First-principles data

a free-standing (111) film of 5 cation layers cut from polar orthorhombic (Pca21) Hf0.5Zr0.5O2, polar axis c, Hf and Zr in alternate planes, 1×2 cell, with 1 × (F⁻ added on the positive face and O replaced by F on the negative face) per 91 Å² cell by r2SCAN+rVV10 (remark: not checked against measurements) => interlayer spacing between cation layers 1 and 2 (numbered from the positively polarized surface) 2.956 angstrom, interlayer spacing between cation layers 2 and 3 (numbered from the positively polarized surface) 2.953 angstrom, interlayer spacing between cation layers 3 and 4 (numbered from the positively polarized surface) 2.956 angstrom, interlayer spacing between cation layers 4 and 5 (numbered from the positively polarized surface) 2.943 angstrom